## Ga₂PN (P4/mmm), -1.2% biaxial strain in the (001) plane
rev-vdW-DF2 results
density of states within about 0.2 eV of the Fermi level: 0.425 states/eV per atom
mean Fermi velocity: 5.408 10⁵ m/s
energy relative to the unstrained cell: 3.495 meV/atom
mean in-plane stress, positive in tension: -3.477 GPa

## Nb (Fddd)
r2SCAN meta-GGA results
density of states within about 0.2 eV of the Fermi level: 1.086 states/eV per atom
mean Fermi velocity: 5.555 10⁵ m/s
energy relative to the bcc structure: 142.5 meV/atom

## Ni₂WCu (P4/mmm)
DFT-LDA results
density of states within about 0.2 eV of the Fermi level: 0.532 states/eV per atom
mean Fermi velocity: 4.328 10⁵ m/s

## Hf₂Zr₂CN₃ (Pmmm)
DFT (PBEsol) results
density of states within about 0.2 eV of the Fermi level: 0.299 states/eV per atom
shear modulus (Hill average): 175.6 GPa
Young's modulus (Hill average): 432.3 GPa
Poisson's ratio (Hill average): 0.231
longitudinal speed of sound in a polycrystal: 6.944 km/s
transverse speed of sound in a polycrystal: 4.106 km/s

## Nb₃W₅ (Im3̄m)
DFT (PBEsol) results
density of states within about 0.2 eV of the Fermi level: 0.442 states/eV per atom
shear modulus (Hill average): 113.0 GPa
Young's modulus (Hill average): 297.2 GPa
elastic constant C11: 450.0 GPa
elastic constant C12: 177.0 GPa
elastic constant C44: 99.59 GPa

## TiTa₅ (C2/m)
r²SCAN+rVV10 results
density of states within about 0.2 eV of the Fermi level: 1.412 states/eV per atom

## Nb₂W₅ (R3̄m)
HSE12s results
density of states within about 0.2 eV of the Fermi level: 0.356 states/eV per atom

## La₅Ag (P4/mmm), +3% biaxial strain in the (110) plane, other dimensions held
r²SCAN+rVV10 results
density of states within about 0.2 eV of the Fermi level: 1.488 states/eV per atom
energy relative to the unstrained cell: 11.18 meV/atom
mean in-plane stress, positive in tension: 1.608 GPa

## Y2CuGa (Fm-3m)
HISS results
density of states within about 0.2 eV of the Fermi level: 0.452 states/eV per atom
mean Fermi velocity: 4.240 10⁵ m/s
shear modulus (Hill average): 45.74 GPa
Young's modulus (Hill average): 113.1 GPa
elastic constant C11: 123.9 GPa
elastic constant C12: 45.57 GPa

## Sc₂N (P6₃mc)
r²SCAN+rVV10 results
density of states within about 0.2 eV of the Fermi level: 0.699 states/eV per atom

## Sc₃AlPb (Pm3̄m)
WC results
density of states within about 0.2 eV of the Fermi level: 0.452 states/eV per atom

## Ti₃Cr₂ (R3̄m)
HSE06 hybrid DFT results
density of states within about 0.2 eV of the Fermi level: 0.414 states/eV per atom
shear modulus (Hill average): 81.00 GPa
Young's modulus (Hill average): 209.6 GPa
elastic constant C11: 285.0 GPa
elastic constant C12: 136.5 GPa
elastic constant C13: 88.14 GPa